At the r²SCAN+rVV10 with HSE06 band edges level, Fddd Ag2SO4(001) on P-3m1 SrMg2As2(0001) shows a valence offset (film less substrate) of -1.33 eV and a conduction offset (film less substrate) of -0.02 eV. At the r²SCAN+rVV10 level, Cmcm NbB(010) on Pnma YScO3(001) shows a shortest distance across of 1.99 Å and an interface dipole of 1.69 eV. According to r²SCAN+rVV10, cobalt(0001) on a rock salt-structured hafnium nitride (001) substrate has a work of separation of 3.35 J/m², a work of adhesion (at most twice the metal's surface energy) of 3.35 J/m², a contact angle of 72 degrees and a spacing of 2.20 Å. At the r²SCAN+rVV10 with dielectric-dependent hybrid r²SCAN band edges level, aluminum arsenide (110) [F4̄3m]/SiGe(110) [F4̄3m], fit 2 (remark: this method missed its lab check) shows a valence offset (film less substrate) of -1.00 eV and a conduction offset (film less substrate) of 0.23 eV.